Within r2SCAN, the (111) surface of Ta-Pt-Al compound Ta$_6$PtAl (space group No. 200) is found to have an E$_{vac}$ − E$_F$ of 4.09 eV.
the beryllium gallium thorium nitride BeGa$_2$ThN$_4$ (space group No. 152) was studied in r2SCAN, where its electronic dielectric constant equals 6.94, its frequency of the lowest Γ-point optical mode equals 50 cm⁻¹, its maximum phonon frequency ω$_{max}$ at Γ (with NAC) equals 775 cm⁻¹ and its average frequency of the IR-active modes equals 173 cm⁻¹.